DFT results

amorphous In-Ga-Zn oxide (In:Ga:Zn = 10:1:1), O atom (neighbours In at 2.11 Å (which has 3 O), In at 2.19 Å (6 O), In at 2.21 Å (6 O), In at 2.33 Å (6 O); 3.4 Å from the defect) at an O vacancy (charge +1; the missing O was bonded to 3 In and 1 Zn; nearest metals In at 2.2 Å, In at 2.2 Å, Zn at 2.7 Å, In at 2.8 Å and Zn at 3.7 Å); HSE06 on r2SCAN geometries (remark: not checked against measurements; a learned potential made the glass; this form is never the stable one in HSE06); contact hyperfine parameter for O-17 -36.3 MHz; ¹⁷O hyperfine principal value (smallest in magnitude) -26.0 MHz; ¹⁷O hyperfine coupling Ayy (intermediate-magnitude principal value) -26.2 MHz; ¹⁷O HFC tensor principal value of greatest magnitude -56.6 MHz
amorphous InGaZnO4 of low density (4.75 g/cm³), O atom (neighbours Ga at 1.82 Å (which has 3 O), Zn at 1.95 Å (4 O), In at 2.07 Å (4 O); 2.79 Å from the defect) at an O vacancy (charge +1; the missing O was bonded to 2 In and 1 Ga; nearest metals Ga at 1.7 Å, In at 2.3 Å, In at 2.3 Å, Ga at 3.3 Å and Zn at 3.3 Å); HSE06 on r2SCAN geometries (remark: not checked against measurements; a learned potential made the glass; this form is never the stable one in HSE06); contact hyperfine parameter for O-17 -79.3 MHz; ¹⁷O hyperfine principal value (smallest in magnitude) -70.8 MHz; ¹⁷O hyperfine coupling Ayy (intermediate-magnitude principal value) -71.3 MHz; ¹⁷O HFC tensor principal value of greatest magnitude -95.9 MHz
amorphous oxide of In and Zn in the atomic ratio 1:5, O atom (neighbours Zn at 2.02 Å (which has 4 O), Zn at 2.11 Å (3 O), In at 2.21 Å (5 O), In at 2.29 Å (5 O); 2.33 Å from the defect) at an O vacancy (charge +1; the missing O was bonded to 1 In and 3 Zn; nearest metals Zn at 1.7 Å, Zn at 2.3 Å, Zn at 2.4 Å, In at 2.6 Å and Zn at 3.3 Å); LAK on r2SCAN geometries (remark: not checked against measurements; a learned potential made the glass; this form is never the stable one in HSE06); contact hyperfine parameter for O-17 -87.0 MHz; ¹⁷O hyperfine principal value (smallest in magnitude) -71.0 MHz; ¹⁷O hyperfine coupling Ayy (intermediate-magnitude principal value) -72.0 MHz; ¹⁷O HFC tensor principal value of greatest magnitude -118 MHz
amorphous oxide of In and Ga in the atomic ratio 1:5, O atom (neighbours Ga at 1.83 Å (which has 3 O), Ga at 1.84 Å (4 O), In at 2.16 Å (5 O); 3.55 Å from the defect) at an O vacancy holding one H (charge 0; as H on metal; the missing O was bonded to 3 Ga; nearest metals Ga at 1.8 Å, Ga at 2.0 Å, Ga at 2.7 Å, Ga at 3.1 Å and Ga at 3.4 Å); r²SCAN (remark: not checked against measurements; a learned potential made the glass; this form is never the stable one in HSE06); contact hyperfine parameter for O-17 -87.0 MHz; ¹⁷O hyperfine principal value (smallest in magnitude) -74.0 MHz; ¹⁷O hyperfine coupling Ayy (intermediate-magnitude principal value) -75.0 MHz; ¹⁷O HFC tensor principal value of greatest magnitude -111 MHz
amorphous indium gallium zinc oxide with an atomic ratio of In:Ga:Zn = 1:3:6, O atom (neighbours Ga at 1.85 Å (which has 4 O), Zn at 1.89 Å (2 O), Zn at 1.90 Å (4 O); 3.25 Å from the defect) at an O vacancy holding one H (charge 0; as H on metal; the missing O was bonded to 1 Ga and 3 Zn; nearest metals Zn at 1.6 Å, Zn at 1.7 Å, Zn at 1.8 Å, Zn at 3.5 Å and Zn at 3.5 Å); r²SCAN (remark: not checked against measurements; a learned potential made the glass; this form is never the stable one in HSE06); contact hyperfine parameter for O-17 -50.7 MHz; ¹⁷O hyperfine principal value (smallest in magnitude) -41.7 MHz; ¹⁷O hyperfine coupling Ayy (intermediate-magnitude principal value) -42.3 MHz; ¹⁷O HFC tensor principal value of greatest magnitude -68.2 MHz
amorphous oxide of In and Zn in the atomic ratio 1:2, O atom (neighbours Zn at 2.00 Å (which has 4 O), Zn at 2.00 Å (4 O), Zn at 2.05 Å (4 O), In at 2.13 Å (3 O); 4.17 Å from the defect) at an O vacancy holding one H (charge 0; as H on metal; the missing O was bonded to 3 Zn; nearest metals Zn at 1.6 Å, Zn at 1.7 Å, Zn at 2.8 Å, Zn at 3.1 Å and In at 3.2 Å); LAK on r2SCAN geometries (remark: not checked against measurements; a learned potential made the glass; this form is never the stable one in HSE06); contact hyperfine parameter for O-17 -36.7 MHz; ¹⁷O hyperfine principal value (smallest in magnitude) -24.2 MHz; ¹⁷O hyperfine coupling Ayy (intermediate-magnitude principal value) -24.7 MHz; ¹⁷O HFC tensor principal value of greatest magnitude -61.1 MHz
amorphous In-Ga-Zn oxide (In:Ga:Zn = 1:1:4), O atom (neighbours Ga at 1.81 Å (which has 3 O), Zn at 1.99 Å (4 O), In at 2.11 Å (6 O); 2.96 Å from the defect) at an O vacancy (charge +1; the missing O was bonded to 1 Ga and 2 Zn; nearest metals Zn at 1.8 Å, Ga at 1.9 Å, Zn at 2.3 Å, Zn at 3.5 Å and Zn at 3.6 Å); HSE06 on r2SCAN geometries (remark: not checked against measurements; a learned potential made the glass; this form is never the stable one in HSE06); contact hyperfine parameter for O-17 -55.0 MHz; ¹⁷O hyperfine principal value (smallest in magnitude) -37.7 MHz; ¹⁷O hyperfine coupling Ayy (intermediate-magnitude principal value) -38.1 MHz; ¹⁷O HFC tensor principal value of greatest magnitude -89.2 MHz
amorphous Ga2O3, O atom (neighbours Ga at 1.84 Å (which has 4 O), Ga at 1.95 Å (4 O), Ga at 2.06 Å (5 O); 3.09 Å from the defect) at an O vacancy holding one H (charge 0; as H on metal; the missing O was bonded to 3 Ga; nearest metals Ga at 1.6 Å, Ga at 2.0 Å, Ga at 2.1 Å, Ga at 3.3 Å and Ga at 3.4 Å); LAK on r2SCAN geometries (remark: not checked against measurements; a learned potential made the glass; this form is never the stable one in HSE06); contact hyperfine parameter for O-17 -55.8 MHz; ¹⁷O hyperfine principal value (smallest in magnitude) -47.9 MHz; ¹⁷O hyperfine coupling Ayy (intermediate-magnitude principal value) -48.1 MHz; ¹⁷O HFC tensor principal value of greatest magnitude -71.3 MHz
amorphous indium gallium zinc oxide with an atomic ratio of In:Ga:Zn = 1:1:2, O atom (neighbours Ga at 1.83 Å (which has 4 O), Ga at 1.90 Å (4 O), Zn at 1.92 Å (3 O); 2.69 Å from the defect) at an O vacancy holding two H (charge +1; as two H on metals; the missing O was bonded to 1 Ga and 2 Zn; nearest metals Ga at 1.9 Å, Zn at 2.0 Å, Zn at 2.2 Å, Zn at 3.2 Å and Ga at 3.3 Å); LAK on r2SCAN geometries (remark: a learned potential made the glass; the structure isn't a minimum in HSE06; this form is never the stable one in HSE06); contact hyperfine parameter for O-17 -12.0 MHz; ¹⁷O hyperfine principal value (smallest in magnitude) -0.6 MHz; ¹⁷O hyperfine coupling Ayy (intermediate-magnitude principal value) -0.8 MHz; ¹⁷O HFC tensor principal value of greatest magnitude -34.7 MHz
amorphous indium gallium zinc oxide with an atomic ratio of In:Ga:Zn = 3:2:1, O atom (neighbours Zn at 2.01 Å (which has 4 O), In at 2.14 Å (6 O), In at 2.16 Å (5 O), Ga at 2.32 Å (4 O); 2.41 Å from the defect) at an O vacancy (charge +1; the missing O was bonded to 1 In, 1 Ga and 2 Zn; nearest metals Ga at 1.9 Å, Zn at 2.2 Å, Zn at 2.2 Å, In at 2.4 Å and In at 3.5 Å); HSE06 on r2SCAN geometries (remark: not checked against measurements; a learned potential made the glass; it may ionize in a larger cell; this form is never the stable one in HSE06); contact hyperfine parameter for O-17 -84.0 MHz; ¹⁷O hyperfine principal value (smallest in magnitude) -68.0 MHz; ¹⁷O hyperfine coupling Ayy (intermediate-magnitude principal value) -68.0 MHz; ¹⁷O HFC tensor principal value of greatest magnitude -117 MHz
amorphous In-Ga-Zn oxide (In:Ga:Zn = 2:1:1), O atom (neighbours Zn at 1.90 Å (which has 3 O), In at 2.10 Å (4 O), Ga at 2.16 Å (4 O), In at 2.37 Å (6 O); 2.61 Å from the defect) at an O vacancy (charge +1; the missing O was bonded to 1 In, 1 Ga and 1 Zn; nearest metals Ga at 1.8 Å, In at 2.3 Å, Zn at 2.6 Å, Ga at 3.4 Å and Zn at 3.5 Å); HSE06 on r2SCAN geometries (remark: not checked against measurements; a learned potential made the glass; it may ionize in a larger cell; this form is never the stable one in HSE06); contact hyperfine parameter for O-17 -130 MHz; ¹⁷O hyperfine principal value (smallest in magnitude) -112 MHz; ¹⁷O hyperfine coupling Ayy (intermediate-magnitude principal value) -113 MHz; ¹⁷O HFC tensor principal value of greatest magnitude -164 MHz
amorphous indium gallium zinc oxide with an atomic ratio of In:Ga:Zn = 1:2:1, O atom (neighbours Ga at 1.87 Å (which has 4 O), Ga at 1.93 Å (3 O), Zn at 1.96 Å (4 O), In at 2.64 Å (5 O); 2.91 Å from the defect) at an O vacancy (charge +1; the missing O was bonded to 1 In and 2 Ga; nearest metals Ga at 1.8 Å, Ga at 2.3 Å, In at 3.3 Å, In at 3.3 Å and Ga at 3.5 Å); HSE06 on r2SCAN geometries (remark: not checked against measurements; a learned potential made the glass; this form is never the stable one in HSE06); contact hyperfine parameter for O-17 -80.0 MHz; ¹⁷O hyperfine principal value (smallest in magnitude) -69.0 MHz; ¹⁷O hyperfine coupling Ayy (intermediate-magnitude principal value) -69.0 MHz; ¹⁷O HFC tensor principal value of greatest magnitude -101 MHz
amorphous indium gallium zinc oxide with an atomic ratio of In:Ga:Zn = 1:4:1, O atom (neighbours Ga at 1.97 Å (which has 6 O), Ga at 2.00 Å (5 O), In at 2.11 Å (6 O), In at 2.30 Å (5 O); 3.09 Å from the defect) at an O vacancy (charge +1; the missing O was bonded to 1 In, 2 Ga and 1 Zn; nearest metals In at 2.1 Å, Ga at 2.4 Å, Zn at 2.6 Å, Ga at 2.8 Å and Zn at 3.2 Å); r²SCAN (remark: not checked against measurements; a learned potential made the glass; this form is never the stable one in HSE06); contact hyperfine parameter for O-17 -40.8 MHz; ¹⁷O hyperfine principal value (smallest in magnitude) -33.6 MHz; ¹⁷O hyperfine coupling Ayy (intermediate-magnitude principal value) -33.7 MHz; ¹⁷O HFC tensor principal value of greatest magnitude -55.3 MHz
amorphous Ga-Zn oxide (Ga:Zn = 5:1), O atom (neighbours Ga at 1.82 Å (which has 5 O), Ga at 1.85 Å (4 O), Zn at 2.14 Å (4 O); 1.62 Å from the defect) at an O vacancy holding one H (charge 0; as H on metal; the missing O was bonded to 2 Ga and 2 Zn; nearest metals Zn at 1.8 Å, Ga at 1.9 Å, Zn at 2.2 Å, Ga at 2.3 Å and Ga at 3.2 Å); LAK on r2SCAN geometries (remark: not checked against measurements; a learned potential made the glass; this form is never the stable one in HSE06); contact hyperfine parameter for O-17 -46.6 MHz; ¹⁷O hyperfine principal value (smallest in magnitude) -26.4 MHz; ¹⁷O hyperfine coupling Ayy (intermediate-magnitude principal value) -27.0 MHz; ¹⁷O HFC tensor principal value of greatest magnitude -86.4 MHz